Simulation summary

MACE-MPA-0 (machine-learned potential) run on TaRhCuNi3 (R3m, no. 160) finished: isotropic aggregate VS = 2.919 km s⁻¹, Debye temperature from elastic wave velocities = 419.0 K